Calculated properties

Calculations on In2PSb in P3m1 (P3m1 order with 50% unlike pairs) with r2SCAN meta-GGA yield an atomic volume of 30 Å³ per atom.

Calculations on Ga2InP3 in P3m1 with GFN1-xTB (tight binding) yield an atomic volume of 23 Å³ per atom.